Simulation summary

We ran AMSET, without screening, in r²SCAN with spin-orbit coupling on rhombohedral Co4Ge3Sb6Te3 [R-3] (temperature: 300, carriers: electrons, doping: 19) and found that its n-type carrier mobility at 300 K computed with AMSET is 89 cm2/V·s, its n-type Seebeck coefficient S (10¹⁹ cm⁻³, 300 K, AMSET) is -413 μV K⁻¹ and its maximum n-type power factor at 300 K (AMSET) is 57.4 μW/(cm K²). We ran AMSET without the carriers' screening of phonons (r²SCAN's bands fitted to HSE06's, with spin-orbit coupling) on marcasite-type osmium diantimonide (temperature: 300, bands: hse06, carriers: electrons, doping: 19) and found that its n-type carrier mobility at 300 K computed with AMSET is 88 cm2/V·s, its electron drift mobility along the second-best axis at T = 300 K from AMSET is 109 cm2/V·s, its fraction of electron scattering due to polar phonons in the pure crystal at 300 K is 98 %, its electron POP scattering rate at 300 K (undoped crystal) is 31.8 per ps, its μe (n = 10¹⁹ cm⁻³, 300 K, AMSET) is 68 cm2/V·s and its σ (AMSET, ne = 10¹⁹ cm⁻³, T = 300 K) is 109 S/cm. When TlAlO3 [P63/mmc] (temperature: 300, bands: hse06, carriers: electrons, doping: 19) is calculated with AMSET (r²SCAN's bands fitted to HSE06's, with spin-orbit coupling), the n-type carrier mobility at 300 K computed with AMSET is 305 cm2/V·s, the electron drift mobility along the second-best axis at T = 300 K from AMSET is 302 cm2/V·s, the fraction of electron scattering due to polar phonons in the pure crystal at 300 K is 98 %, the electron POP scattering rate at 300 K (undoped crystal) is 20.9 per ps, the μe (n = 10¹⁹ cm⁻³, 300 K, AMSET) is 180 cm2/V·s and the σ (AMSET, ne = 10¹⁹ cm⁻³, T = 300 K) is 288 S/cm. When AgCd2InS4 [Cm] is calculated with AMSET without the carriers' screening of phonons (r²SCAN's bands fitted to HSE06's, with spin-orbit coupling), the n-type carrier mobility at 300 K computed with AMSET is 215 cm2/V·s, the maximum n-type power factor at 300 K (AMSET) is 2.4 μW/(cm K²), the n-type Seebeck coefficient S (10¹⁹ cm⁻³, 300 K, AMSET) is -109 μV K⁻¹, the zT_max (n-type, 300 K, assumed κ_lat) is 0.07, the electron drift mobility along the second-best axis at T = 300 K from AMSET is 208 cm2/V·s and the electron POP scattering rate at 300 K (undoped crystal) is 41.3 per ps.